At the PET-OMAD-S (machine-learned potential) level, GaCdRbBr$_6$ (P312) shows a shear modulus (Hill average) of 6.19 GPa, a Young's modulus (Hill average) of 16.40 GPa, an elastic constant C11 of 30.62 GPa, an elastic constant C12 of 16.90 GPa, an elastic constant C13 of 7.10 GPa and an elastic constant C33 of 22.64 GPa. According to PET-MAD-S 1.6 (machine-learned potential), K2ZnSnBi2 (P3m1) has a volume of 37.9 Å³ per atom. At the GGA-PBEsol level, ordered LaSe$_{0.5}$S$_{1.5}$ (Imm2) shows a longitudinal speed of sound in a polycrystal of 4.045 km/s, a transverse speed of sound in a polycrystal of 2.006 km/s and an elastic Debye temperature of 226.3 K. According to SevenNet-l3i5 (machine-learned potential), SrCaHf2O6 (Pmc21) has a bulk modulus of 156 GPa. At the r2SCAN+D3(BJ) level, ThOHI (R-3m) shows a volume of 19.8 Å³ per atom. At the GGA-PBEsol level, Mo$_2$Nb (P4/nmm) shows a lowest optical phonon at the zone centre (negative if imaginary) of 96.29 cm⁻¹, a resistivity from phonons at 300 K (in the basal plane) of 5.636 μΩ cm, a resistivity from phonons at 300 K (along c) of 7.422 μΩ cm, an electron-phonon coupling constant λ of 0.322 and an electrons' mean free path at 300 K of 14.61 nm. According to HSE06, Al$_2$GaZr (I4/mmm) has a bulk modulus of 110 GPa. According to GGA-PBEsol, HgCd$_2$MgS$_4$ (I-42m) ((001) biaxial strain, ε$_∥$ = +1%, ε$_⊥$ = 0) (remark: doubtful) has a mean electronic relative permittivity of 6.345 and a long-wavelength refractive index (mean over directions) of 2.519. According to LDA, manganese disilicide (Fm-3m) has a net magnetic moment of 0.33 μB per atom. At the r2SCAN+rVV10 level, Ge$_2$NiF$_6$ (P-3) shows a lowest optical phonon at the zone centre (negative if imaginary) of 56.55 cm⁻¹. At the RS-DDH level, PtSnS$_3$Se (Pm) shows a calculated band gap of 1.43 eV. According to r²SCAN, IrAlLi$_2$O$_4$ (P2/m) (under biaxial strain of +2% in the (100) plane) (remark: without LO-TO splitting) has a highest zone-center phonon frequency of 606 cm⁻¹.